Calculated properties

## near-interface Si dangling bond (three Si–C back bonds) in SiO2/4H-SiC(1-100) after H addition, 0.3 Å deep in the 4H-SiC, measured from interface 1
r2SCAN results
remark: one site in one model; shallow levels aren't counted; a lower structure may be missing
most stable charge state from the VBM to the CBM of 4H-SiC: 0.00 e